Computed values

r2SCAN predicts that Ta4Co2C (space group Fd-3m) has a shear elastic modulus of 126 GPa and an E of 324 GPa.